{"formula": "GaN(0001) surface with 75% of the surface Ga sites terminated by OH and 25% by H₂O", "case": "band of the O-H stretch of weakly hydrogen-bonded OH bonded to Ga (the lower in wavenumber of 2 such; 5 modes per cell), 1.0 nm² cell", "xc": "DFT-PBEsol", "remark": "the slab has an unscreened polarization field; another conformer than in r2SCAN+rVV10", "average length of the stretching bonds [Å]": 0.985}
{"formula": "otherwise H-covered Ge(001)-2×1", "case": "reaction Si2H6(g) → SiH3* + SiH3* (dissociative adsorption; SiH3 goes to the Ge atom and SiH3 to the Sn atom) at neighbouring atoms of two dimers in one row (bare Ge and bare Sn), 2.56 nm² cell", "xc": "r²SCAN+rVV10", "transition-state interatomic distance of the Si–Ge bond made in the reaction [Å]": 2.71, "transition-state interatomic distance of the Si–Sn bond made in the reaction [Å]": 3.02, "TS bond length of the Si–Si bond that is cleaved [Å]": 2.46, "lower bound on ν_imag at the transition state [1/cm]": 114}
{"formula": "HfO₂", "sg": "Pca2₁", "case": "strontium-strontium pair (SrHf–SrHf), in its lowest form at each charge", "xc": "DD-r²SCAN", "remark": "not checked against measurements", "relaxation volume in charge state 0 [Å³]": 26.8}
{"formula": "ZrSiO4", "sg": "I41/amd", "case": "La on Zr's site", "xc": "DFT (r2SCAN)", "number of unpaired electrons (q = 0)": 1, "number of unpaired electrons (q = -1)": 0.0}
{"formula": "Si2N2O", "sg": "Cmc21", "case": "F on O's site next to O on N's site, charge +1, spin 1/2, about C1 symmetry", "xc": "r²SCAN on HSE06 geometries", "remark": "this charge is never the stable one", "total fluorine spin population [electrons]": 0.12, "total nitrogen spin population [electrons]": 0.13, "total oxygen spin population [electrons]": 0.15, "total silicon spin population [electrons]": 0.59}
{"formula": "additional aluminum atom in the amorphous Ta₂N matrix", "case": "relaxed from the largest voids, mean over sites", "xc": "RPBE on r²SCAN geometries", "remark": "the same calculation in r2SCAN missed its lab check; a learned potential made the glass; a lower path may be missing; other atoms move most in some hops; the glass settled further at some sites; an estimate, as the glass settled further at some sites; single hops understate the barrier to diffusion", "saddle-point solution energy of the lowest-barrier hop vs. bulk Al [eV]": 2.08}
{"formula": "TiSi2", "sg": "Cmcm", "case": "W migration by the vacancy mechanism, on Ti's site, paired with a vacancy of Ti, axes a < c < b", "xc": "RPBE on r²SCAN geometries", "remark": "not checked against measurements; an upper bound; activation energies built on it missed their lab check", "migration energy along [100] [eV]": 5.07, "upper bound on the migration barrier within the (010) plane [eV]": 5.14, "Em (3D), upper bound [eV]": 6.46, "highest transition-state energy among the impurity hops, referenced to the ground-state impurity–vacancy complex [eV]": 4.11}
{"formula": "amorphous indium-zinc oxide (1:3 In:Zn)", "case": "O atom (neighbours Zn at 1.95 Å (which has 5 O), Zn at 2.00 Å (4 O), In at 2.11 Å (5 O), In at 2.28 Å (5 O); 3.44 Å from the defect) at an O vacancy holding one H (charge -1; as H on metal; the missing O was bonded to 1 In and 3 Zn; nearest metals Zn at 1.9 Å, Zn at 2.0 Å, Zn at 2.1 Å, In at 2.2 Å and Zn at 3.1 Å)", "xc": "DFT (r2SCAN)", "remark": "not checked against measurements; a learned potential made the glass; it may ionize in a larger cell; metals trap two of the electrons, and in HSE06 such forms are almost never as stable as charge +1; without the cell's charged background, about 0.2 eV higher per unit of positive charge; with the core hole its sign may differ", "ΔEB(O 1s, initial state) with respect to the pristine-film O average [eV]": -0.34, "initial-state ΔBE(O 1s) vs. the same atom without the defect [eV]": -0.27}
{"formula": "an extra N atom in amorphous Ru80P20", "case": "mean over cells, most stable site half filled in equilibrium with ideal N2 gas", "xc": "DFT (r2SCAN)", "remark": "not checked against measurements; a learned potential made the glass", "log10 of the gas pressure in bar at 25 °C": 23.5, "log10 of the gas pressure in bar at 100 °C": 20.6, "log10 of the gas pressure in bar at 400 °C": 15.5}
{"formula": "hydroxylated wurtzite ZnO(10-10), with 3.0 terminal OH, 3.0 bridging OH and 3.0 H2O per nm²", "case": "Cl atom (in Cl5Si2; bonded to Si; one of 5 alike) of the adsorbed product of the step O-H* + Si2Cl6 → O-Si(SiCl3)Cl2* + HCl (SiCl3 = trichlorosilyl), coverage 0.75 per nm²", "xc": "HSE06 ΔSCF on r²SCAN+rVV10 geometries", "remark": "not checked against measurements; the product may have lower forms", "chemical shift ΔEb of the chlorine 2p3/2 binding energy relative to chlorine bonded to silicon in Si₂Cl₆ vapour [eV]": -1.41}
{"formula": "one adsorbed In atom on an Ag(111) substrate", "xc": "RPBE", "remark": "the same calculation in r2SCAN+rVV10 missed its lab check on metal adatoms", "Ead, free-atom reference (negative for exothermic adsorption) [eV]": -1.706}
{"formula": "amorphous In-Ga-Zn oxide (In:Ga:Zn = 1:3:2)", "case": "Zn atom (bonded to 4 O; 3.01 Å from the defect) at interstitial H (charge +1; as a hydroxyl; nearest metals Ga at 2.4 Å, Zn at 2.6 Å, Ga at 2.7 Å, Ga at 2.9 Å and Zn at 3.0 Å)", "xc": "DFT (r2SCAN)", "remark": "not checked against measurements; a learned potential made the glass; without the cell's charged background, about 0.2 eV higher per unit of positive charge; with the core hole its sign may differ", "ΔEB(Zn 1s, initial state) with respect to the pristine-film Zn average [eV]": -0.36, "initial-state ΔBE(Zn 1s) vs. the same atom without the defect [eV]": 0.06}
{"formula": "gaseous HNEt2", "case": "name: diethylamine", "xc": "binary-encounter-Bethe (BEB) theory on G0W0 levels//ωB97X-D3(BJ)", "remark": "this method missed its lab check", "maximum total EI cross section [Å²]": 14.6}
{"formula": "the aqueous cleavage of the Si-Si bond of SiF3-SiH(SiH3)2 (a cluster model of silicon) by OH⁻", "case": "3 further explicit waters, etchant at 1 mol/L, associative path", "xc": "B3LYP-D4/C-PCM", "remark": "this method missed its lab check", "ΔG at 25 °C from the lower to the upper of the two points defining the ωB97M-V barrier [kJ/mol]": 59.4}
{"formula": "Co", "sg": "Fm-3m", "case": "freestanding 3 nm (111) film, 15 atomic layers, 300 K, current along [1-21]", "xc": "RPBE on rescaled PBEsol geometries", "remark": "not checked against measurements", "ballistic conductance per unit width [G₀/nm]": 47.6, "ballistic conductance per unit cross-sectional area [×10¹⁵ S/m²]": 1.20, "specific ballistic conductance (G/A) divided by its bulk value": 0.752, "relative conductivity σ/σ_bulk (constant-τ approximation, same τ for both)": 0.788, "majority-spin fraction of the ballistic conductance [%]": 40}
{"formula": "amorphous phase of In-Ga-Zn-O with 4:1:1 cation stoichiometry", "case": "In atom (with a share of the trapped electrons; neighbours O at 2.10, 2.13, 2.18 and 2.47 Å; H at 2.29 Å; nearest metal In at 3.18 Å; 1.85 Å from the defect) at an O vacancy holding one H (charge -1; as H on metal; the missing O was bonded to 4 In; nearest metals In at 1.9 Å, In at 1.9 Å, In at 2.2 Å, In at 2.7 Å and In at 3.9 Å)", "xc": "DFT (r2SCAN)", "remark": "such values missed their lab check, which had only other elements; a learned potential made the glass; it may ionize in a larger cell; metals trap two of the electrons, and in HSE06 such forms are almost never as stable as charge +1", "nuclear quadrupole interaction constant C_Q(¹¹⁵In) [MHz]": 262, "quadrupolar asymmetry": 0.07}
{"formula": "ordered In₀.₅Al₀.₅P", "sg": "P-4m2", "case": "platinum replacing indium (PtIn)", "xc": "DFT (r2SCAN)", "remark": "the spin is unsure", "on-site magnetic moment of Pt in the -2 charge state, integrated over the PAW sphere [μB]": 0.34}
{"formula": "amorphous gallium-zinc oxide (1:5 Ga:Zn)", "case": "O atom (bonded to 1 Ga and 3 Zn; 2.91 Å from the defect) at interstitial H (charge +1; as a hydroxyl; nearest metals Zn at 2.5 Å, Zn at 2.6 Å, Zn at 2.6 Å, Zn at 2.7 Å and Zn at 2.7 Å)", "xc": "LAK on r²SCAN geometries", "remark": "such values missed their lab check; a learned potential made the glass; includes a lasting rearrangement of the glass", "nuclear quadrupole coupling constant C_Q of ¹⁷O [MHz]": -3.62}
{"formula": "gaseous AsH(CF3)", "case": "name: hydrido(trifluoromethyl)arsenic", "xc": "binary-encounter-Bethe (BEB) theory on G0W0 levels//ωB97X-D3(BJ)", "remark": "not checked against measurements", "energy of the electron-impact ionisation cross-section maximum [eV]": 92}
{"formula": "S substituting for Ni at the coincidence interface of Si-terminated NiSi2(111) with O-terminated α-quartz SiO2(0001)", "case": "one solute atom per 0.88 nm², matched at 7:4 surface cells, rotated by 19.1°, SiO2 strained by 2.4% and 2.4%", "xc": "DFT (r2SCAN)", "remark": "this method missed its lab check; an idealized interface, with no sites tried inside the SiO2; the partner has distorted; may depend strongly on the coverage; the conductor would break within itself first; the bare oxygen-rich face may have a lower form", "Rice-Wang change in cleavage work per impurity atom (negative when embrittling), impurity left on the NiSi₂ side of the cleaved interface [eV]": -0.85, "ΔW_sep (solute on the NiSi₂ fracture surface) [J/m²]": -0.15}
{"formula": "SiO₂ on polar-face Al₀.₂₅Ga₀.₇₅N", "case": "N atom (bonded to 1 Si at 1.78 Å, 1 Al at 1.99 Å and 2 Ga at 2.01 to 2.02 Å; bonded to the added Si; 1.3 Å into the Al0.25Ga0.75N from the interface at the metal face (0001) of Al0.25Ga0.75N) at a Ga dangling bond (backed by three N) with Si in place of the Ga (charge +1; spin moment 1 μB; 0.8 Å into the Al0.25Ga0.75N from the interface at the metal face (0001) of Al0.25Ga0.75N) in a stack", "xc": "PBEsol ΔSCF on HSE06 geometries", "remark": "atoms' shifts narrowly missed their lab check; one small model of the interface; the mean of any spin-split line", "N 1s core-level shift relative to the mean binding energy inside defect-free Al₀.₂₅Ga₀.₇₅N [eV]": 0.90}
{"formula": "La- and Ta-codoped o-Hf₀.₅Zr₀.₅O₂ (Pca2₁), La at 6.25% and Ta at 6.25% of the cation sublattice", "case": "(001) film at 0% biaxial strain, one quasi-random Hf14Zr14La2Ta2O64 cell, uniform polarization reversal through the tetragonal structure", "xc": "HSE06 on r²SCAN+rVV10 geometries", "remark": "not checked against measurements; probably an upper bound", "polarisation switching barrier [meV per formula unit]": 41.5}
{"formula": "amorphous indium-gallium oxide (2:1 In:Ga)", "case": "O atom (bonded to 2 In and 1 Ga; 3.89 Å from the defect) at an O vacancy holding one H (charge -1; as H on metal; the missing O was bonded to 2 In and 1 Ga; nearest metals Ga at 1.5 Å, In at 2.0 Å, In at 2.6 Å, In at 3.2 Å and Ga at 3.2 Å)", "xc": "DFT (r2SCAN)", "remark": "such values missed their lab check; a learned potential made the glass; it may ionize in a larger cell; metals trap two of the electrons, and in HSE06 such forms are almost never as stable as charge +1", "nuclear quadrupole coupling constant C_Q of ¹⁷O [MHz]": 4.12, "quadrupolar asymmetry": 0.63}
{"formula": "the aqueous cleavage of the Ga-As bond of Ga(OH)2(H2O)-AsH2 (a cluster model of GaAs) by H3PO4", "case": "3 further explicit waters, etchant at 1 mol/L, a path on which the metal first binds the new group", "xc": "ωB97M-V/SMD//B3LYP-D4", "remark": "this method missed its lab check; includes the metal's uptake of water; the metal may hold too few waters", "Gibbs free energy change at 25 °C from the separated reactants to the second intermediate, with the bond intact and a new non-water ligand on the metal center [kJ/mol]": -5.3}
{"formula": "non-polar Pbcn phase of HfO₂ with 6.25% of the cations replaced by Ba and 12.5% by Nb", "case": "stress-free, one quasi-random Hf26Nb4Ba2O64 cell", "xc": "DFT-PBEsol", "remark": "not checked against measurements", "shortest edge length of the pseudo-cubic unit cell [Å]": 4.938, "intermediate edge length of the pseudocubic cell [Å]": 5.219, "longest edge of the pseudocubic cell [Å]": 5.668}
{"formula": "amorphous phase of In-Ga-Zn-O with 10:1:1 cation stoichiometry", "case": "O atom (bonded to 4 In; 3.92 Å from the defect) at interstitial H (charge -1; as H on metal; nearest metals In at 1.9 Å, In at 2.0 Å, Zn at 2.5 Å, In at 3.0 Å and In at 3.6 Å)", "xc": "LAK on r²SCAN geometries", "remark": "such values missed their lab check; a learned potential made the glass; usually not the lowest form at this charge", "nuclear quadrupole coupling constant C_Q of ¹⁷O [MHz]": 2.58}
{"formula": "the aqueous cleavage of the Si-O bond of Si(OH)3-OH by water (helped by F⁻)", "case": "3 further explicit waters, etchant at 1 mol/L, associative path", "xc": "ωB97M-V/C-PCM//B3LYP-D4", "remark": "this method missed its lab check", "Gibbs free energy barrier at 25 °C (largest rise from the reactants or any preceding minimum) [kJ/mol]": 81.1, "log10 of the Eyring rate constant per bond (s⁻¹) at 25 °C and 1 M etchant": -1.4}
{"formula": "aq. reaction producing SiF(SiH₃)₂(OSiH₃) + H₂SO₄ from SiF(SiH₃)₃ + S(O)₂(OH)(OOH)", "case": "undissociated molecules at 1 mol/L in pure water, no explicit solvent", "xc": "ωB97M-V/C-PCM//B3LYP-D4", "remark": "checked against only a few measurements", "ΔG at 25 °C [kJ/mol]": -541.2}
{"formula": "six-coordinated surface site of ScF₃(100)", "case": "ligand transfer F* + BCl3 → Cl* + BFCl2, which hands Cl to a top Sc atom (originally bonded to 6 F), 1.62 nm² cell", "xc": "transition-state theory on rev-vdW-DF2//r²SCAN+rVV10", "remark": "r2SCAN+rVV10 missed its lab check on barriers; the products lie above the transition state", "log10 of the rate constant (s⁻¹) from the adsorbed state at 150 °C": 9.8, "log10 of the rate constant (s⁻¹) from the adsorbed state at 250 °C": 10.5, "log10 of the rate constant (s⁻¹) from the adsorbed state at 350 °C": 10.9}
{"formula": "gaseous Nb(SiMe3)Cl4", "case": "name: tetrachloro(trimethylsilyl)niobium", "xc": "binary-encounter-Bethe (BEB) theory on G0W0 levels//ωB97X-D3(BJ)", "remark": "not checked against measurements", "10 eV total electron ionisation (EI) cross-section [Å²]": 0.172, "12 eV total electron ionisation (EI) cross-section [Å²]": 0.908, "15 eV total electron ionisation (EI) cross-section [Å²]": 4.78, "20 eV total electron ionisation (EI) cross-section [Å²]": 12.8, "30 eV total electron ionisation (EI) cross-section [Å²]": 23.1, "50 eV total electron ionisation (EI) cross-section [Å²]": 30.7}
{"formula": "4H-SiC", "case": "titanium-scandium pair (TiSi–ScSi), 4H polytype, charge 0, spin 1/2, on the quasi-cubic site of Si and the quasi-cubic site of Si, about C1 symmetry, nucleus: C with 3 Si at 1.86 to 1.88 Å and 1 Sc at 2.17 Å, with the most spin", "xc": "r²SCAN on HSE06 geometries", "Voronoi spin population of the atom [electrons]": 0.524}
{"formula": "Ti₃SiC₂", "sg": "P6₃/mmc", "case": "vacancy-mediated migration of antimony, on Si's site, paired with a vacancy of Si", "xc": "optB86b-vdW on r²SCAN geometries", "remark": "the same calculation in r2SCAN missed its lab check; diffusion in real samples may be far faster", "Q with thermal equilibrium vacancies (relative to bulk Si) [eV]": 2.97}